Relaxed structures from a DFT study of an ordered monolayer of the thiol C18H38S (R-SH → RS* + ½ H2, R = octadecyl) on bare Nb(110)

They can include metastable forms, forms that only their symmetry keeps from distorting, and reference structures, such as a clean host or a free molecule. Many lattices were held, and may come from another functional. Learned potentials proposed many of the starting structures, and made any amorphous part.

A slab (36 C, 74 H, 20 Nb and 2 S atoms), relaxed in rev-vdW-DF2 with the first 10 atoms held:
132
Lattice="2.8527 8.0686 0 -3.8036 2.6895 0 0 0 48" pbc="T T F"
Nb -1.902 1.345 1
Nb -2.853 4.034 1
Nb 0 4.034 1
Nb -0.951 6.724 1
Nb 1.902 6.724 1
Nb 0 0 3.329
Nb -0.951 2.69 3.329
Nb -1.902 5.379 3.329
Nb 0.951 5.379 3.329
Nb 0 8.069 3.329
Nb -0.984 6.685 5.611
Nb 1.93 6.754 5.591
Nb 0.954 9.403 5.631
Nb -2.844 4.041 5.709
Nb -0.004 4.039 5.656
Nb 1.003 5.462 7.884
Nb -0.073 7.988 7.865
Nb -0.95 2.67 8.008
Nb -0.939 10.723 7.975
Nb -1.921 5.428 8.104
S -0.139 4.262 9.669
S 1.136 9.076 9.693
H 2.086 7.339 11.043
C 1.661 8.32 11.318
H 0.77 2.892 11.394
C 0.282 3.878 11.444
H -0.392 0.887 11.734
H 1.034 4.627 11.741
H -0.338 7.65 11.724
H -1.747 3.305 11.897
C 0.477 8.173 12.261
C -0.918 3.859 12.38
H -1.276 4.891 12.548
H 0.088 9.174 12.529
H 1.144 6.371 13.261
H -0.253 2.154 13.532
C 0.839 7.4 13.532
C -0.569 3.198 13.719
H 1.727 7.862 14.009
H -1.2 6.91 14.07
H 0.313 3.702 14.161
H -2.62 2.772 14.268
C -0.301 7.348 14.549
C -1.711 3.199 14.737
H -0.584 8.38 14.835
H -1.967 4.24 15.009
H 0.281 5.505 15.524
H -1.139 1.357 15.715
C 0.045 6.55 15.805
C -1.374 2.402 15.998
H 0.975 6.957 16.25
H -0.443 2.805 16.445
H -1.997 6.165 16.415
H -0.563 10.087 16.607
C -1.059 6.554 16.861
C -2.478 2.402 17.055
H -1.279 7.598 17.159
H -2.694 3.443 17.365
H -0.497 4.687 17.798
H 0.933 8.591 17.973
C -0.708 5.731 18.099
C -2.125 1.565 18.285
H 0.237 6.113 18.534
H -1.175 1.938 18.719
H -2.744 5.368 18.74
H -1.303 9.26 18.939
C -1.794 5.74 19.174
C -0.352 9.635 19.367
H -1.996 6.783 19.488
H -3.407 2.607 19.685
H -1.237 3.855 20.082
H 0.219 7.751 20.27
C -1.434 4.898 20.398
C 0.019 8.792 20.588
H -0.48 5.267 20.825
H 0.973 9.164 21.011
H 0.341 1.845 21.06
H 1.798 5.731 21.262
C -2.508 4.904 21.485
C -1.049 8.792 21.683
H 1.098 3.256 21.804
H -1.247 9.832 22.005
H -1.943 3.017 22.385
H -0.472 6.905 22.576
C -2.137 4.06 22.704
C -0.669 7.946 22.898
H -1.179 4.427 23.124
H 0.289 8.316 23.315
H -0.357 1.006 23.383
H 1.115 4.883 23.584
C -3.202 4.066 23.801
C -1.73 7.945 23.998
H 0.407 2.419 24.12
H 1.876 6.297 24.32
H -2.63 2.18 24.698
H -1.149 6.06 24.895
C -2.822 3.223 25.018
C -1.345 7.102 25.214
H -1.861 3.592 25.429
H -0.386 7.474 25.628
H 1.818 8.236 25.716
H 0.441 4.043 25.906
C -0.074 0.54 26.124
C 1.4 4.417 26.317
H -0.267 1.583 26.441
H 1.204 5.46 26.634
H -0.433 9.418 27.02
H -1.819 5.227 27.222
C -0.63 10.46 27.34
C -2.015 6.271 27.536
H -2.522 2.768 27.743
H -1.055 6.647 27.943
H 1.165 7.39 28.057
H -0.221 3.194 28.243
C 2.127 7.771 28.455
C 0.734 3.591 28.643
H -0.925 0.744 28.772
H 0.523 4.636 28.94
H -1.056 8.591 29.344
H -2.45 4.43 29.573
C -1.264 9.628 29.669
C -2.663 5.472 29.876
H -0.307 10.017 30.064
H -1.711 5.872 30.271
H 0.529 6.541 30.418
H -0.876 2.396 30.618
C 1.494 6.931 30.783
C 0.086 2.796 30.981
H 1.314 7.948 31.168
H -0.099 3.822 31.341
H 1.809 6.301 31.63
H 0.396 2.187 31.845

A slab (36 C, 74 H, 20 Nb and 2 S atoms), relaxed in rev-vdW-DF2 with the first 10 atoms held:
132
Lattice="-6.6563 2.6895 0 -0.9509 -5.3791 0 0 0 48" pbc="T T F"
Nb -2.853 -4.034 1
Nb -6.656 -1.345 1
Nb -3.804 -1.345 1
Nb -0.951 -1.345 1
Nb -4.755 1.345 1
Nb -4.755 -2.69 3.329
Nb -1.902 -2.69 3.329
Nb -5.705 0 3.329
Nb -2.853 0 3.329
Nb 0 0 3.329
Nb -2.861 -4.054 5.646
Nb -6.667 -1.354 5.605
Nb -3.778 -1.296 5.613
Nb -0.947 -1.343 5.689
Nb -4.763 1.358 5.659
Nb -4.668 -2.506 7.844
Nb -1.922 -2.801 7.923
Nb -5.789 -0.087 7.96
Nb -7.548 -2.7 8.073
Nb -2.907 0.121 8.122
S -4.67 1.478 9.569
S -1.475 -1.171 9.676
H -5.05 -2.304 11.245
C -5.443 -3.331 11.339
C -1.475 -1.434 11.507
H -6.335 0.03 11.541
H -3.539 -4.253 11.61
H -1.175 -3.564 11.752
H -2.537 -1.528 11.785
H -5.509 2.099 11.76
H -1.094 -0.49 11.932
C -0.671 -2.619 12.027
H -3.958 0.102 12.065
C -3.57 1.137 12.119
C -0.527 -2.477 13.549
C -4.351 -3.841 13.587
H -3.936 -2.815 13.648
H -5.319 -0.867 13.766
H -6.758 1.213 13.765
H -1.496 0.558 13.878
H -1.532 -2.472 14.013
H -6.753 -1.84 14.12
H -4.39 1.582 14.079
C -6.315 -0.831 14.248
H -2.894 -0.457 14.243
C -2.496 0.572 14.351
C -6.153 -0.517 15.738
H -5.737 0.505 15.844
C -2.343 0.895 15.834
H -2.878 -3.463 15.949
H -4.267 -1.536 16.019
H -0.458 -0.138 16.086
H -7.151 -0.482 16.215
H -3.34 0.921 16.313
H -5.68 -2.52 16.413
C -5.263 -1.497 16.5
H -1.876 -1.12 16.467
C -1.452 -0.101 16.573
C -5.099 -1.142 17.979
H -4.678 -0.12 18.065
C -1.28 0.225 18.054
H -1.805 -4.137 18.157
H -3.216 -2.168 18.267
H -6.06 1.871 18.312
H -6.095 -1.095 18.459
H -2.275 0.267 18.539
H -4.635 -3.14 18.666
C -4.212 -2.119 18.749
H -0.827 -1.787 18.709
C -0.396 -0.77 18.801
C -4.042 -1.762 20.226
H -3.612 -0.744 20.31
C -0.22 -0.424 20.278
H -7.395 -2.097 20.366
H -2.167 -2.803 20.514
H -5.003 1.22 20.555
H -5.037 -1.707 20.708
H -1.213 -0.37 20.764
H -3.593 -3.763 20.917
C -3.162 -2.745 20.996
H -6.43 0.261 20.961
C -5.996 1.278 21.04
C -2.99 -2.381 22.471
H -2.557 -1.364 22.548
C -5.824 1.643 22.514
H -6.342 -2.718 22.589
H -1.119 -3.429 22.766
H -3.953 0.597 22.81
H -3.985 -2.319 22.952
H -6.818 1.706 22.995
H -2.55 -4.377 23.187
C -2.113 -3.36 23.25
H -5.384 -0.351 23.23
C -4.947 0.666 23.293
C -1.938 -2.972 24.718
H -5.294 -3.304 24.816
H -1.505 -1.954 24.776
C -4.776 1.057 24.759
H -6.723 -1.325 25.036
H -2.906 0.016 25.08
H -2.933 -2.901 25.199
H -5.771 1.129 25.238
H -1.498 -4.954 25.473
C -1.062 -3.936 25.516
H -4.338 -0.923 25.518
C -3.901 0.095 25.56
C -0.892 -3.516 26.975
H -0.456 -2.498 27.011
C -3.732 0.518 27.018
H -4.245 -3.844 27.053
H -5.684 -1.869 27.327
H -1.889 -3.429 27.448
H -1.869 -0.528 27.369
H -4.729 0.606 27.491
H -7.121 -2.789 27.783
C -6.68 -1.773 27.801
H -3.307 -1.446 27.823
C -2.865 -0.431 27.843
H -3.203 -4.344 29.303
C -6.51 -1.318 29.251
H -6.069 -0.303 29.258
C -2.694 0.021 29.294
H -4.643 -2.374 29.64
H -0.849 -3.905 29.72
H -0.829 -1.041 29.676
H -3.689 0.122 29.763
H -6.094 -3.262 30.15
C -5.643 -2.257 30.085
C -1.828 -0.923 30.125
H -2.282 -1.926 30.187
H -5.512 -1.884 31.113
H -1.694 -0.553 31.153

A slab (36 C, 74 H, 20 Nb and 2 S atoms), relaxed in rev-vdW-DF2 with the first 10 atoms held:
132
Lattice="-6.6563 2.6895 0 -0.9509 -5.3791 0 0 0 48" pbc="T T F"
Nb -2.853 -4.034 1
Nb -6.656 -1.345 1
Nb -3.804 -1.345 1
Nb -0.951 -1.345 1
Nb -4.755 1.345 1
Nb -4.755 -2.69 3.329
Nb -1.902 -2.69 3.329
Nb -5.705 0 3.329
Nb -2.853 0 3.329
Nb 0 0 3.329
Nb -2.832 -4.007 5.603
Nb -3.794 -1.339 5.641
Nb -4.769 1.327 5.609
Nb -6.661 -1.33 5.666
Nb -0.944 -1.336 5.693
Nb -4.851 -2.791 7.867
Nb -2.761 0.163 7.902
Nb -7.592 -2.664 7.981
Nb -5.619 -0.029 8.037
Nb -1.933 -2.619 8.052
S -3.83 -1.351 9.517
S -0.412 -1.919 9.935
H -0.874 -4.854 10.247
C -0.51 -0.254 10.804
H -1.568 0.058 10.772
C -3.744 -1.676 11.341
H -4.426 -2.526 11.512
H -2.71 -2.019 11.516
H -3.589 0.43 11.778
H -5.184 -0.259 12.094
C -4.103 -0.465 12.182
H -5.552 2.195 12.227
C -6.643 2.371 12.235
H -0.799 -3.551 12.506
H -0.439 -1.189 12.75
C -1.261 -4.418 13.017
H -2.355 -4.241 12.984
C -3.706 -0.665 13.646
H -2.615 -0.844 13.707
H -4.183 -1.583 14.042
H -3.649 1.447 14.093
C -0.801 -4.475 14.475
H -6.357 -1.906 14.51
C -4.078 0.522 14.529
H -5.176 0.662 14.516
H -0.792 -2.337 14.837
H -0.267 -0.006 14.952
C -1.203 -3.254 15.305
H -2.304 -3.136 15.28
H -2.498 0.253 15.983
C -3.598 0.378 15.971
H -4.536 -2.884 16.41
H -4.01 -0.555 16.405
C -0.73 -3.339 16.757
H -6.284 -0.758 16.776
H -5.089 1.678 16.849
C -3.987 1.562 16.853
H -1.129 -4.266 17.215
H -0.739 -1.211 17.165
C -1.134 -2.142 17.619
H -2.236 -2.035 17.611
H -3.344 -4.053 18.298
C -4.446 -3.944 18.293
H -4.457 -1.825 18.725
H -3.89 0.498 18.735
C -0.642 -2.248 19.064
H -6.196 0.338 19.069
C -4.847 -2.762 19.172
H -5.95 -2.658 19.17
H -1.032 -3.183 19.514
H -0.656 -0.126 19.493
C -1.043 -1.062 19.943
H -2.146 -0.959 19.946
H -3.247 -2.986 20.612
C -4.349 -2.88 20.611
H -4.36 -0.759 21.038
H -4.739 -3.815 21.058
C -0.539 -1.176 21.383
H -6.093 1.408 21.379
C -4.749 -1.695 21.487
H -5.852 -1.592 21.488
H -1.497 -4.434 21.817
H -0.928 -2.112 21.833
C -0.932 0.009 22.268
H -2.034 0.114 22.276
H -3.145 -1.915 22.924
C -4.248 -1.811 22.925
H -4.635 -2.747 23.374
H -4.259 0.309 23.359
H -6.926 -2.899 23.698
C -0.421 -0.109 23.705
C -4.647 -0.628 23.806
H -5.75 -0.525 23.807
H -1.383 -3.369 24.147
H -0.805 -1.047 24.153
C -1.769 -4.308 24.592
H -2.872 -4.204 24.596
H -3.043 -0.859 25.239
C -4.145 -0.749 25.243
H -4.535 -1.685 25.689
H -4.136 1.369 25.694
C -1.268 -4.429 26.032
H -6.821 -1.839 26.033
C -4.535 0.431 26.132
H -5.637 0.545 26.132
H -1.283 -2.311 26.474
H -0.703 0.011 26.476
C -1.675 -3.249 26.915
H -2.778 -3.145 26.902
H -2.935 0.169 27.565
C -4.036 0.288 27.569
H -4.96 -2.981 28.05
H -4.436 -0.651 28
C -1.197 -3.366 28.362
H -6.751 -0.778 28.383
C -4.416 1.459 28.474
H -5.517 1.583 28.475
H -1.593 -4.302 28.805
H -1.194 -1.251 28.802
C -1.618 -2.18 29.23
H -2.715 -2.061 29.171
H -3.777 -4.219 29.909
C -3.923 1.298 29.913
H -4.342 0.366 30.338
H -4.808 -1.961 30.421
C -1.195 -2.314 30.691
C -5.245 -2.898 30.806
H -6.338 -2.759 30.848
H -6.756 0.28 30.782
H -1.643 -3.21 31.152
H -1.508 -1.441 31.286
H -4.884 -3.036 31.837

A slab (18 C, 37 H, 12 Nb and 1 S atoms), relaxed in rev-vdW-DF2 with the first 6 atoms held:
68
Lattice="0.9509 5.3791 0 -3.8036 2.6895 0 0 0 48" pbc="T T F"
Nb -1.902 1.345 1
Nb -2.853 4.034 1
Nb 0 4.034 1
Nb 0 0 3.329
Nb -0.951 2.689 3.329
Nb -1.902 5.379 3.329
Nb -2.884 3.991 5.634
Nb 0.027 4.074 5.635
Nb -0.955 6.724 5.695
Nb -0.882 2.79 7.913
Nb -1.98 5.27 7.908
Nb 0.936 5.378 8.124
S -1.024 6.765 9.579
H -2.138 4.813 11.381
C -0.915 6.581 11.424
H -0.889 0.724 11.607
H -1.842 2.223 11.842
H -3.019 6.278 11.822
C -2.06 5.745 11.975
H -3.094 3.634 13.431
C -1.856 5.409 13.455
H -0.891 4.878 13.574
H -0.137 2.402 13.964
C -2.976 4.55 14.043
H -1.759 6.342 14.045
C -2.727 4.152 15.498
H 0.763 5.083 15.472
H -1.767 3.603 15.566
C -0.038 0.606 16.099
H -0.996 1.163 16.055
H -2.593 5.065 16.112
C -3.569 2.868 17.54
H -0.097 3.812 17.514
H -2.615 2.304 17.579
C 0.071 4.706 18.147
H -0.881 5.274 18.121
H -3.41 3.768 18.167
H -0.93 2.521 19.554
C 0.358 4.262 19.581
H -2.496 6.382 19.605
C -0.757 3.411 20.191
H -1.707 3.982 20.172
H 0.529 5.154 20.215
C -0.465 2.961 21.622
H -3.318 5.08 21.641
H -0.8 6.596 21.595
C -1.578 2.108 22.232
H -2.529 2.678 22.213
H -0.293 3.851 22.259
H -1.621 5.296 23.644
H -0.334 1.089 23.68
C -1.284 1.659 23.663
H -1.109 2.55 24.297
C -1.444 6.187 24.279
H -2.394 6.758 24.265
H -2.425 3.996 25.703
H -0.191 5.17 25.721
C -1.141 5.74 25.709
C -2.249 4.891 26.332
H -3.2 5.459 26.316
H -0.962 6.633 26.34
H -3.241 2.69 27.763
H -0.995 3.888 27.78
C -1.948 4.45 27.766
H -0.207 1.461 28.416
C -3.061 3.593 28.371
H -1.781 5.343 28.395
H -2.814 3.267 29.393

A slab (18 C, 37 H, 12 Nb and 1 S atoms), relaxed in rev-vdW-DF2 with the first 6 atoms held:
68
Lattice="0.9509 5.3791 0 -3.8036 2.6895 0 0 0 48" pbc="T T F"
Nb -1.902 1.345 1
Nb -2.853 4.034 1
Nb 0 4.034 1
Nb 0 0 3.329
Nb -0.951 2.689 3.329
Nb -1.902 5.379 3.329
Nb -2.882 3.991 5.636
Nb 0.029 4.076 5.636
Nb -0.949 6.722 5.693
Nb -0.878 2.795 7.914
Nb -1.977 5.274 7.904
Nb -2.847 8.061 8.119
S -0.889 6.675 9.575
H -2.404 4.987 11.349
C -1.136 6.722 11.416
H -2.862 2.109 11.58
H -0.74 4.635 11.825
H -1.139 1.702 11.852
C -1.561 5.367 11.96
H -3.227 3.684 13.391
C -1.975 5.451 13.432
H -2.802 6.181 13.532
H -1.58 3.385 13.959
C -2.417 4.109 14.017
H -1.14 5.858 14.036
H 0.616 5.128 15.426
H 0.06 2.247 15.511
C -2.903 4.217 15.462
H -2.501 2.165 16.029
C -3.346 2.882 16.061
H -2.099 4.653 16.089
C -0.054 0.311 17.496
H -0.903 1.023 17.524
H -0.324 3.901 17.454
H -3.07 3.45 18.132
C 0.457 4.355 18.097
H -2.495 6.335 18.079
H -1.29 2.686 19.472
C -0.073 4.476 19.525
H -0.924 5.186 19.542
H 0.335 2.433 20.115
C -0.517 3.141 20.123
H 0.706 4.928 20.17
C -1.063 3.263 21.545
H -1.326 6.849 21.485
H -1.916 3.971 21.552
H -0.655 1.222 22.14
C -1.509 1.928 22.141
H -0.292 3.719 22.197
H -2.331 5.64 23.506
C -2.064 2.052 23.559
H -2.917 2.76 23.559
H -1.297 2.51 24.213
H -0.71 5.391 24.16
C -1.562 6.099 24.159
H -3.335 4.442 25.555
C -2.113 6.231 25.579
H -2.967 6.936 25.576
H -1.704 4.192 26.182
C -2.555 4.902 26.192
H -1.344 6.696 26.225
H -0.508 0.545 27.624
H -0.129 3.058 27.627
C -3.082 5.039 27.621
C -3.518 3.706 28.228
H -2.676 2.996 28.273
H -2.301 5.5 28.254
H -0.102 1.143 29.251

A slab (18 C, 37 H, 12 Nb and 1 S atoms), relaxed in rev-vdW-DF2 with the first 6 atoms held:
68
Lattice="0.9509 5.3791 0 -3.8036 2.6895 0 0 0 48" pbc="T T F"
Nb -1.902 1.345 1
Nb -2.853 4.034 1
Nb 0 4.034 1
Nb 0 0 3.329
Nb -0.951 2.689 3.329
Nb -1.902 5.379 3.329
Nb -1.872 1.388 5.635
Nb -0.029 3.993 5.635
Nb -2.851 4.034 5.694
Nb 0.88 5.272 7.911
Nb -1.824 5.484 7.906
Nb -0.948 2.688 8.124
S -2.844 4.036 9.578
H -1.314 1.465 11.342
C -2.964 4.202 11.426
H -2.811 5.278 11.617
H 0.37 5.312 11.814
H -2.115 3.641 11.85
C -0.5 1.028 11.956
C -0.693 1.402 13.428
H -1.906 6.736 13.38
H -0.608 2.503 13.536
H -1.168 5.225 13.928
H 0.13 0.979 14.036
C -1.085 6.328 14.003
H 0.351 4.02 15.418
H -2.155 2.486 15.52
C -1.288 6.761 15.454
H -2.706 5.217 15.999
C -2.626 6.322 16.047
H -0.462 6.362 16.077
H -1.187 4.044 17.466
C -2.826 6.785 17.489
H -2.743 7.89 17.533
H -0.437 2.557 18.057
C -0.357 3.663 18.093
H -1.997 6.399 18.115
H -2.715 4.08 19.52
C -0.55 4.137 19.533
H -0.474 5.242 19.569
H -1.959 2.596 20.109
C -1.881 3.702 20.144
H 0.282 3.759 20.158
H -0.43 1.418 21.58
C -2.069 4.177 21.584
H -1.997 5.283 21.619
H -3.465 2.63 22.172
C -3.395 3.736 22.203
H -1.232 3.804 22.206
C 0.223 1.525 23.642
H -1.942 1.445 23.65
H 0.289 2.632 23.673
H -0.211 5.35 24.235
C -1.098 1.077 24.267
H -2.739 3.848 24.261
C -1.276 1.552 25.709
H -1.224 2.659 25.74
H -2.488 6.821 25.735
H -0.423 1.196 26.319
H -1.683 5.359 26.313
C -1.634 6.466 26.346
H -2.727 2.664 27.818
H -0.189 4.096 27.826
C -1.815 6.937 27.79
H -3.156 5.346 28.445
C -3.122 6.448 28.413
H -0.958 6.589 28.397
H 0.556 4.126 29.443

A slab (36 C, 74 H, 28 Nb and 2 S atoms), relaxed in rev-vdW-DF2 with the first 14 atoms held:
140
Lattice="4.7545 10.7582 0 -3.8036 2.6895 0 0 0 48" pbc="T T F"
Nb -1.902 1.345 1
Nb -2.853 4.034 1
Nb 0 4.034 1
Nb -0.951 6.724 1
Nb 1.902 6.724 1
Nb 0.951 9.413 1
Nb 3.804 9.413 1
Nb 0 0 3.329
Nb -0.951 2.689 3.329
Nb -1.902 5.379 3.329
Nb 0.951 5.379 3.329
Nb 0 8.069 3.329
Nb 2.853 8.069 3.329
Nb 1.902 10.758 3.329
Nb -2.854 4.034 5.523
Nb 1.88 6.698 5.646
Nb 0.975 9.446 5.647
Nb 0.011 4.057 5.657
Nb -0.953 6.732 5.69
Nb 3.801 9.406 5.695
Nb 2.838 12.08 5.664
Nb -0.958 2.694 7.816
Nb -3.734 2.785 7.856
Nb -1.987 5.273 7.86
Nb 0.067 8.176 7.926
Nb 2.799 7.981 7.95
Nb 0.932 5.412 8.093
Nb 1.915 10.742 8.111
S -1.079 6.752 9.549
S 3.931 9.416 9.612
H 2.668 12.125 11.024
H -2.754 2.975 11.272
H 1.147 6.854 11.343
C -0.991 6.684 11.403
C 0.552 12.143 11.437
H 0.311 8.388 11.539
H -1.05 5.614 11.665
C 1.954 12.694 11.654
H 1.911 4.506 11.779
H 0.454 11.1 11.78
C 0.297 7.331 11.871
H 3.581 10.066 11.927
H -0.229 1.882 12.681
H -0.902 3.488 12.975
C -2.354 1.885 13.118
H 2.663 7.355 13.157
C -0.939 2.437 13.326
C 0.525 7.25 13.379
H 1.892 8.921 13.423
H 2.36 11.597 13.483
H 0.493 6.192 13.709
C 1.874 7.861 13.748
H -3.066 2.45 13.751
H -0.291 7.766 13.923
H -2.149 5.048 14.393
H 0.983 3.967 14.69
C -0.479 2.367 14.784
H 0.561 10.515 14.873
C 0.932 2.911 15.025
H -0.526 1.316 15.132
C 2.236 7.78 15.226
H 3.653 9.413 15.178
H -1.197 2.922 15.42
C 3.623 8.354 15.505
H 2.201 6.723 15.558
H 1.478 8.314 15.831
H -0.304 5.512 16.138
C -2.443 5.51 16.492
H -0.984 7.112 16.455
H 2.374 10.965 16.567
H -2.497 4.453 16.822
C -1.038 6.05 16.769
H 1.691 12.562 16.888
C 0.248 10.951 16.965
H 0.629 3.366 17.12
C 1.65 11.502 17.211
H 0.206 9.894 17.295
H 3.324 8.803 17.601
H 1.513 5.939 17.89
C -0.625 5.935 18.239
H 0.833 7.536 18.216
H -0.533 0.64 18.277
C 0.778 6.473 18.525
H -1.21 2.241 18.6
H -0.681 4.873 18.552
C 2.092 11.396 18.668
C -1.258 1.18 18.919
H -1.36 6.472 18.869
H 2.045 10.336 18.988
H 1.369 11.935 19.311
H -0.472 9.059 19.632
H -2.497 3.764 20.01
C 1.196 6.352 19.991
H 2.642 7.963 19.956
H 0.624 2.672 20.335
H 1.149 5.289 20.302
C 2.597 6.9 20.269
C -0.827 1.067 20.379
C 0.575 1.609 20.647
H 0.461 6.883 20.628
H 3.878 10.764 20.695
H -1.555 1.603 21.018
H 1.357 9.515 21.365
C -0.778 9.478 21.733
H 0.652 11.102 21.688
H -0.676 4.205 21.761
H -0.815 8.416 22.048
C 0.619 10.04 22.003
C -2.812 4.179 22.111
H -1.374 5.795 22.084
H -2.856 3.116 22.419
C -1.417 4.732 22.394
H 2.289 7.315 22.372
H 0.252 2.016 22.746
H 3.184 10 23.124
H 2.452 11.578 23.434
H 1.131 4.672 23.502
C 1.045 9.934 23.467
H 0.411 6.251 23.826
H 1.024 8.871 23.779
C 2.429 10.516 23.751
C -1.003 4.617 23.86
C 0.385 5.188 24.139
H 0.297 10.447 24.103
H -1.034 3.553 24.169
H -1.749 5.136 24.494
H 1.193 13.229 24.903
H -0.53 1.346 25.239
H -0.843 7.895 25.239
C 2.839 10.419 25.221
H 2.836 9.357 25.53
C 4.211 11.032 25.5
C 0.814 5.085 25.602
H 2.194 6.77 25.587
H 2.075 10.919 25.844
H 0.815 4.022 25.908
C 2.189 5.699 25.853
H 0.059 5.584 26.238
H 4.491 10.943 26.561
H -1.311 8.304 26.908

A slab (36 C, 74 H, 28 Nb and 2 S atoms), relaxed in rev-vdW-DF2 with the first 14 atoms held:
140
Lattice="-9.509 2.6895 0 -0.9509 -5.3791 0 0 0 48" pbc="T T F"
Nb -2.853 -4.034 1
Nb -9.509 -1.345 1
Nb -6.656 -1.345 1
Nb -3.804 -1.345 1
Nb -0.951 -1.345 1
Nb -7.607 1.345 1
Nb -4.754 1.345 1
Nb -7.607 -2.69 3.329
Nb -4.755 -2.69 3.329
Nb -1.902 -2.69 3.329
Nb -8.558 0 3.329
Nb -5.705 0 3.329
Nb -2.853 0 3.329
Nb 0 0 3.329
Nb -2.837 -3.996 5.636
Nb -0.968 -1.382 5.629
Nb -4.769 1.315 5.63
Nb -7.583 1.387 5.618
Nb -9.512 -1.343 5.667
Nb -6.65 -1.347 5.683
Nb -3.795 -1.343 5.675
Nb -4.866 -2.789 7.934
Nb -0.078 -0.104 7.913
Nb -8.43 0.13 7.875
Nb -2.781 0.11 7.909
Nb -7.644 -2.684 7.986
Nb -5.647 0.007 7.953
Nb -1.882 -2.698 8.107
S -9.487 -1.301 9.531
S -3.686 -1.421 9.576
H -7.836 0.437 10.885
H -2.479 0.545 11.217
C -3.859 -1.09 11.404
C -9.388 -0.98 11.362
H -4.805 -0.529 11.492
H -0.764 -3.047 11.573
C -8.097 -0.254 11.714
H -7.263 -0.979 11.774
H -3.974 -2.07 11.899
H -9.504 -1.95 11.869
H -1.766 -0.913 11.913
C -2.678 -0.286 11.924
H -7.579 -3.452 12.452
H -9.056 1.272 12.891
H -2.365 -3.564 13.026
C -8.215 0.558 13.003
C -2.911 0.294 13.324
H -3.797 0.957 13.293
C -6.94 1.334 13.336
H -6.117 0.619 13.527
C -2.65 -4.29 13.813
H -1.783 -4.972 13.921
H -8.486 -0.095 13.854
H -3.151 -0.512 14.046
H -6.445 -1.763 14.062
H -8.877 -2.404 14.339
C -8.061 -3.126 14.544
H -1.298 -2.095 14.71
C -6.795 -2.362 14.927
H -3.709 -2.824 14.996
C -2.863 -3.528 15.12
H -5.986 -3.085 15.143
H -7.451 1.657 15.413
C -1.618 -2.748 15.546
H -0.782 -3.457 15.711
H -5.376 -0.08 15.689
H -3.161 -4.228 15.925
H -7.809 -0.731 15.926
C -6.994 -1.45 16.138
H -0.225 -0.494 16.349
C -5.737 -0.683 16.546
H -2.639 -1.178 16.624
C -1.813 -1.894 16.798
H -4.929 -1.404 16.773
H -7.344 -2.057 16.995
C -0.556 -1.122 17.2
H -5.287 -3.78 17.322
H -9.239 0.852 17.387
H -6.768 0.946 17.531
H -2.138 -2.536 17.639
C -5.955 0.227 17.754
H -9.61 -1.542 17.992
H -2.522 -4.899 18.237
C -4.703 0.995 18.175
C -0.752 -0.24 18.432
H -3.895 0.275 18.407
H -6.315 -0.379 18.607
C -9.956 -2.162 18.842
H -9.138 -2.88 19.048
H -4.25 -2.111 18.959
H -6.686 -2.751 19.152
H -1.094 -0.864 19.281
C -5.878 -3.474 19.382
H -8.555 0.112 19.646
C -4.626 -2.711 19.811
H -1.471 -3.238 19.856
H -3.822 -3.435 20.05
C -10.167 -1.271 20.066
H -5.297 1.3 20.232
C -8.915 -0.505 20.493
H -3.213 -0.442 20.608
H -8.102 -1.225 20.71
H -5.653 -1.068 20.773
H -1.015 -4.579 20.913
C -4.854 -1.796 21.014
H -7.521 1.766 21.306
H -0.44 -1.579 21.492
C -3.599 -1.042 21.455
H -2.803 -1.772 21.699
C -9.139 0.388 21.713
H -5.238 -2.396 21.861
C -7.889 1.151 22.15
H -3.137 -4.16 22.273
H -7.08 0.428 22.373
H -4.634 0.597 22.412
H -9.506 -0.23 22.556
C -3.836 -0.13 22.659
H -7.442 -1.959 22.97
H -9.87 -2.604 23.141
C -2.589 0.625 23.117
H -1.797 -0.1 23.384
C -8.116 2.048 23.368
H -4.225 -0.732 23.502
C -7.812 -2.579 23.81
H -7.008 -3.307 24.029
H -4.584 -3.099 24.03
H -2.116 -2.485 23.961
H -8.491 1.435 24.211
C -3.801 -3.829 24.307
H -6.389 -0.304 24.655
C -2.55 -3.087 24.777
H -8.833 -0.961 24.817
C -8.03 -1.69 25.035
H -4.219 -4.422 25.141
H -1.776 -3.795 25.116
C -6.767 -0.946 25.467
H -2.77 -2.406 25.615
H -5.962 -1.652 25.733
H -8.402 -2.311 25.871
H -6.951 -0.304 26.343
